According to DFT (PBEsol), the La₄CoTe₂(100) surface [I4/mmm] (film 4.8 angstroms in thickness) has a mean density of states in a window of roughly ±0.2 eV centred on E_F of 1.334 states/eV per atom. According to DFT (r2SCAN), Fe substituting for Mo in A15 Mo3Al [Pm-3n] (16.7% Fe) has a unit-cell edge length a of 4.878 angstrom, a doped-site bond distance d_avg, averaged over the 14 nearest neighbours of 2.832 angstrom and a volumetric strain based on volume per atom of -4.033 %. According to DFT-LDA, the TaPt(110) surface [P4/mmm] (film 9.9 angstroms in thickness) has a work function of 4.4 eV. At the PET-OMat-S+D3(BJ) (machine-learned potential) level, Zr2I5Cl [Amm2] shows a bulk elastic modulus of 14 GPa. According to hybrid DFT (HSE06), Ag_Zn in stannite CZTS (substituted fraction x = 1/4) has a calculated largest gap near E_F of 1.114 eV and a calculated gap between the highest occupied and lowest unoccupied levels of 0.000 eV. According to DFT (PBEsol), Sc₃NiZn₂ [P4/mmm] has a bulk elastic modulus of 93 GPa. At the DFT (PBEsol) level, V_Mn⁰ in TiMn₂O₆ [P3̄1m] (pure-element reservoirs, 27-atom supercell) (remark: not the ground state) shows a defect formation energy of 7.3 eV. At the hybrid DFT (HSE06) level, Pb₅SnSe₆ [P2/m] shows an E_form of -0.6 eV/atom. At the r2SCAN0 level, CsCr₅S₈ [C2/m] (remark: not the ground state) shows a calculated largest gap near E_F of 2.635 eV, a calculated gap between the highest occupied and lowest unoccupied levels of 2.635 eV and a maximum atom-resolved spin moment of 3.022 μB. At the DFT (PBEsol) level, the (010) surface of CdZn4Se3Te2 [Imm2] (6.3 Å film) shows a surface energy per unit area of 0.4 J m⁻². At the HISS level, a nanosheet of ZrBrCl shows a calculated largest gap near E_F of 1.215 eV and a calculated gap between the highest occupied and lowest unoccupied levels of 1.215 eV. At the DFT (PBEsol) level, W substituting for Fe in bcc Fe [Im-3m] (1 in 32) shows a substitution energy E_sub of 0.0 eV. At the hybrid DFT (HSE06) level, a neutral Si vacancy (8-fold site) in Ca2AuZn4Si3 [P-4m2] (30-atom cell, from the pure elements) (remark: doubtful: it includes the strain energy of another functional's geometry) shows a defect formation energy of 1.2 eV. According to SevenNet-0 (machine-learned potential), Ba4Li3AgCu4As8 [I-42m] has a Voigt–Reuss–Hill shear modulus of 22.43 GPa, a Young's modulus E in the Hill approximation of 59.88 GPa, a highest Gamma-point phonon wavenumber of the calculated cell of 312.6 1/cm, an alloy formation enthalpy from the P4/nmm parent compounds BaAgCuAs₂ and BaLiCuAs₂ of -1.623 meV per atom, a VRH Poisson's ratio of 0.335 and a longitudinal wave velocity of the polycrystalline aggregate of 3.899 km s⁻¹. According to DFT (r2SCAN), NaLiMnBr₄ [I4̄] (remark: doubtful: two programs disagree under PBEsol) has a unit-cell edge length a of 6.543 angstrom and a cell parameter along the c axis of 10.57 angstrom. At the r2SCAN+rVV10 level, Sn2PtSe6 [P-31m] shows a unit-cell edge length a of 6.539 angstrom and a cell parameter along the c axis of 6.122 angstrom. At the DD-r2SCANH level, V_Te⁰ (next to 4 Te) in diindium pentatelluride [C2/m] (periodic cell with 35 atoms) shows a total spin moment m_s of the cell of 2 μB and a maximum atom-resolved spin moment of 0.350 μB. At the vdW-DF3-opt1 level, a (110)-oriented film of NbPd₂ (thickness ~9 Å, Ti replacing the outermost Nb atoms) shows a mean density of states in a window of roughly ±0.2 eV centred on E_F of 0.740 states/eV per atom. According to SOGGA, ZrCuGaGe [P4/nmm] has a mean density of states in a window of roughly ±0.4 eV centred on E_F of 0.460 states/eV per atom. At the DFT (PBEsol) level, MnSn4Te4Se [I4] shows a mean atomic volume of 29 Å^3/atom. According to r2SCAN+SOC, Ge substituting for C (site 2 of 8) in WSi7C8 [Pm] (1 in 16) has a mean density of states in a window of roughly ±0.4 eV centred on E_F of 0.152 states/eV per atom. According to SCAN+rVV10, MgCd2ZnS4 [P-42m] has an E_form of -1.0 eV/atom. At the DFT (PBEsol) level, the BaAgP(112̄0) surface [P6₃/mmc] (film 8.9 angstroms in thickness) shows a calculated E_g (direct) of 0.625 eV. According to r2SCAN+D3(BJ), the GaAl₂N₃(100) surface [I4̄m2] (film 4.7 angstroms in thickness) has a CBM depth below vacuum of 3.6 eV. At the mBEEF level, GaAlNAs [Pmn21] shows a mean density of states in a window of roughly ±0.4 eV centred on E_F of 0.035 states/eV per atom. According to rVV10, ordered PtS₀.₄Se₀.₆Te [P3m1] has a mean density of states in a window of roughly ±0.4 eV centred on E_F of 0.347 states/eV per atom. At the DFT (r2SCAN) level, the Ni2In-type FeNiGe(101̄0) surface (film 10.4 angstroms in thickness) (remark: not the ground state) shows a surface energy per unit area of 1.5 J m⁻². According to hybrid DFT (HSE06), Zn_Al in In₃GaAl₂N₆ [C2] (substituted fraction x = 1/8) (remark: doubtful: it includes the strain energy of another functional's geometry) has a substitution energy E_sub of 5.0 eV. According to r2SCAN+rVV10, the copper diselenide(101̄0) surface [P6₃/mmc] (film 9.8 angstroms in thickness) has a work function of 5.2 eV. At the hybrid DFT (HSE06) level, ordered CuAlS₀.₅Se₁.₅ [C2] shows a unit-cell edge length a of 12.19 angstrom, a lattice constant b of 5.568 angstrom, a cell parameter along the c axis of 5.555 angstrom and an angle β between the conventional lattice vectors a and c of 116.7 deg. According to MS0, V_Pt⁰ (8-fold site) in Nb₄Pt₅Sn₅ [I4̄] (pure-element reservoirs, 28-atom supercell) (remark: doubtful: it includes the strain energy of another functional's geometry) has a defect formation energy of 4.7 eV. According to mBEEF, As_Al⁰ (site 1 of 2) in ordered Ga₀.₇₅Al₀.₂₅P₀.₃₇₅As₀.₆₂₅ [Pm] (pure-element reservoirs, 32-atom supercell) (remark: doubtful: it includes the strain energy of another functional's geometry) has a defect formation energy of 3.0 eV.